First-principles data

DFT-PBEsol run on tetragonal CrPt2 (I4/mmm) finished: net spin moment = 0.00 Bohr magnetons per atom
DFT-PBEsol run on monoclinic Cr2Fe5Pd3 (P2/m), under +3.38% shear between [001] and [010] (remark: doubtful) finished: net spin moment = 0.87 Bohr magnetons per atom
BEEF-vdW run on Ti7In4 (R-3m), +0.5% uniaxial strain along [0001] (remark: doubtful) finished: net spin moment = 0.15 Bohr magnetons per atom
DFT (r2SCAN) run on gamma′-trinickel aluminide (Pm-3m) finished: net spin moment = 0.22 Bohr magnetons per atom; vs experimental value: saturation moment per atom 0.0563 μB (magnetization measurement)
WC run on MnFe4Pd4Ni (P4mm) finished: net spin moment = 1.69 Bohr magnetons per atom
r2SCAN+rVV10 run on tetragonal Na3MnCl5 (I4/mcm) finished: net spin moment = 0.56 Bohr magnetons per atom
DFT-PBEsol run on hexagonal PuNi5 (P6/mmm) (remark: doubtful) finished: net spin moment = 0.51 Bohr magnetons per atom
MS0 run on rhombohedral Mg2Fe3Ge (R-3m) finished: net spin moment = 1.00 Bohr magnetons per atom
TASK run on cubic Ni8N (Fm-3m), magnetic moments reversed on every other (001) plane finished: net spin moment = 0.45 Bohr magnetons per atom
GAM run on Heusler NbCo2Al (Fm-3m), at 8 GPa finished: net spin moment = 0.50 Bohr magnetons per atom; vs experimental value: NbCo2Al (Fm-3m) at ambient pressure: saturation moment per atom 0.338 μB (at 4.2 or 5 K)
DFT (LDA) run on corundum-type vanadium sesquioxide (R-3c) finished: net spin moment = 0.37 Bohr magnetons per atom
hybrid DFT (HSE06) run on Mn3O (P6322) (remark: not the ground state) finished: net spin moment = 2.50 Bohr magnetons per atom
hybrid DFT (HSE06) run on monoclinic Mo6MnFeAl4C4 (Cm), +1.6% uniaxial deformation along [010] finished: net spin moment = 0.20 Bohr magnetons per atom
HSE12 run on cubic VNi (Pm-3m) finished: net spin moment = 1.50 Bohr magnetons per atom
rev-vdW-DF2 run on trigonal W2MoVTe8 (P3m1), under biaxial strain of -0.75% in the (0001) plane finished: net spin moment = 0.06 Bohr magnetons per atom
WC run on monoclinic Fe3Pd2Ni (C2/m), at p = 9 GPa finished: net spin moment = 1.58 Bohr magnetons per atom
WC run on cubic Mn2CoAl (F-43m) finished: net spin moment = 1.81 Bohr magnetons per atom; vs experimental value: saturation moment per atom 0.5 μB (inverse Heusler)
hybrid DFT (HSE06) run on cubic CuMn2Se4 (Fd-3m), ↑↑↓↓ spin order finished: net spin moment = 0.00 Bohr magnetons per atom
DFT-PBEsol run on KMoBr6 (R-3m), on the lattice of RbMoBr6 finished: net spin moment = 0.12 Bohr magnetons per atom
N12 run on tetragonal Zr4Fe2IrRh (P4/mmm) finished: net spin moment = 0.22 Bohr magnetons per atom
hybrid DFT (HSE06) run on tetragonal Ba2Fe2OSe2H2 (I4/mmm) finished: net spin moment = 0.89 Bohr magnetons per atom
DFT (r2SCAN) run on tetragonal V5MnFe4 (P4/mmm), +3% (001) biaxial strain, out-of-plane dimension fixed (remark: doubtful) finished: net spin moment = 0.34 Bohr magnetons per atom
PBEsol+SOC run on Fe2In3 (P-3m1) finished: net spin moment = 0.85 Bohr magnetons per atom
SOGGA11 run on monoclinic vanadium(III) bromide (C2/m), magnetic moments reversed on every other (100) plane finished: net spin moment = 0.00 Bohr magnetons per atom
DFT (LDA) run on L12 PuPd3 (remark: not the ground state) finished: net spin moment = 0.00 Bohr magnetons per atom
BEEF-vdW run on tetragonal Pt5NiAu4 (P4/mmm) finished: net spin moment = 0.16 Bohr magnetons per atom
DFT (r2SCAN) run on tetragonal Pb4MnSe4Te (I-4) finished: net spin moment = 0.50 Bohr magnetons per atom
HISS run on orthorhombic Mn4Pt2CuAg (C222), under biaxial strain of +1% in the (001) plane (remark: doubtful: the result may have an error that comes from the set-up or the analysis) finished: net spin moment = 0.03 Bohr magnetons per atom
hybrid DFT (HSE06) run on trigonal VSn2PtSe8 (P3m1), -1.6% uniaxial deformation along [0001] finished: net spin moment = 0.09 Bohr magnetons per atom
PBEsol+SOC run on trigonal Li2ReCl6 (P-31m) (remark: not the ground state) finished: net spin moment = 0.32 Bohr magnetons per atom
DFT-PBEsol run on tetragonal FeCo3Al2 (P4/mmm), +1% axial strain along [001] at fixed cross-section finished: net spin moment = 0.85 Bohr magnetons per atom
hybrid DFT (HSE06) run on cubic Ni7Ag (Fm-3m) (remark: doubtful: the cells may be in different spin or electronic states, so their differences needn't come from the stated change) finished: net spin moment = 0.91 Bohr magnetons per atom